DFT results

BaSr₂O₃(100) (space group Immm), thickness t = 3.7 Å by HSE06 -> mean nearest-neighbour distance 2.303 Å, slab thickness d between the centres of the outermost atoms 2.072 Å, closest atom–atom distance 2.278 Å
RuPt (space group P4/nmm) by HSE06 -> average DOS within approximately ±0.4 eV of the Fermi level 0.708 states/eV per atom
SrMg5In2 (space group Immm), Sn substituting for In, 1 in 6 by HSE06 (remark: doubtful: it includes the strain energy of another functional's geometry) -> substitution energy E_sub -0.39 eV
In₂Al₅P₃As₄ (space group R3m) by HSE06 -> computed largest Eg near the Fermi energy 1.928 eV, computed E_gap (HOMO-LUMO) 1.928 eV
γ′-Ni₃Al, Au dopant on an Al site (Au_Al), site fraction 1/8 by PBEsol+DMFT -> maximum PM-phase persistent d-shell moment 0.171 Bohr magnetons, max. instantaneous d moment 1.004 Bohr magnetons
W₂Fe₃Si (space group P6₃/mmc) by MACE-MPA-0 (machine-learned potential) -> bulk modulus 343 GPa
ordered TiTa₀.₅Nb₀.₅O₄ (space group Cm), Cl dopant on an O site (Cl_O) (site 1 of 8), site fraction 1/32 by PBEsol (remark: doubtful: two programs disagree under PBEsol) -> substitution energy E_sub 3.21 eV
LiCuAl₂Se₄ (space group I4̄2m) by HSE06 -> electron effective mass 0.21 m0
anatase (TiO₂), (110) slab, thickness t = 4.0 Å by r2SCAN -> mean nearest-neighbour distance 1.829 Å, slab thickness d between the centres of the outermost atoms 2.804 Å, closest atom–atom distance 1.792 Å
TaRh2Zn (space group I4/mmm), (100) surface, 10.2 Å film by r²SCAN+SOC -> average DOS within approximately ±0.2 eV of the Fermi level 0.683 states/eV per atom
Hf₂Nb₂In (space group I4/mmm), Zn dopant on an In site (Zn_In), site fraction 1/5 by PBEsol -> substitution energy E_sub 0.20 eV
Fe₅Co₆Al(001) (space group Immm), thickness t = 11.9 Å by EAM (force field) -> surface energy 1.83 J/m^2
Nb₂Ru (space group Fmmm) by r2SCAN -> lattice constant a 4.531 Å, unit-cell parameter b 4.527 Å, unit-cell edge length c 9.674 Å, ρ_calc 9.602 g/cm3, mean nearest-neighbour distance 2.760 Å, Nb–neighbour distance averaged over the 14 closest atoms 2.967 Å
ScSiSe₃, Ge dopant on a Si site (Ge_Si) in a sheet, site fraction 1/8 by r²SCAN+D3(BJ) -> substitution energy E_sub 0.53 eV
ordered Cs₀.₅Rb₀.₅SbS₂(100) (space group C2), thickness t = 7.9 Å by HSEsol -> E_vac − E_VBM 4.49 eV
In5NP2Sb2 (space group R3m), (11-20) surface, 4.2 Å film by HSE06 -> computed energy band gap 2.14 eV
Ge₄Se₇O (space group P1) by PBEsol -> mean atomic volume 25.6 A^3/atom
Co₃GaAl₃ (space group R3̄m), neutral Al on the Ga site (Al_Ga), periodic cell with 28 atoms by PBEsol -> average DOS within approximately ±0.4 eV of the Fermi level 0.535 states/eV per atom, spin polarization P close to the Fermi level 8.25 %, total spin moment ms of the cell 2.602 Bohr magnetons, highest spin moment of any atom 0.236 Bohr magnetons
MgVO₃ (space group Cmcm) by r2SCAN -> highest spin moment of any atom 0.789 Bohr magnetons
Sr₂CaMg₃(110) (space group P4/mmm), thickness t = 5.7 Å by r²SCAN+rVV10 -> electron work function 2.79 eV
InGaAsSb (space group Pmm2), neutral In-on-As antisite (site 3 of 3), 24-atom cell by LDA (remark: doubtful) -> total spin moment ms of the cell 0.000 Bohr magnetons
Sc₂Hf₂N₃(110) (space group C2/m), thickness t = 9.1 Å by HSE06 (remark: doubtful: it includes the strain energy of another functional's geometry) -> surface energy 2.47 J/m^2
Hf₂Nb₂Ta₃TiC₈ (space group P1) by LDA -> average DOS within approximately ±0.4 eV of the Fermi level 0.309 states/eV per atom
Fr₄TlBr₅ (space group I4) by LAK -> electron effective mass 0.79 m0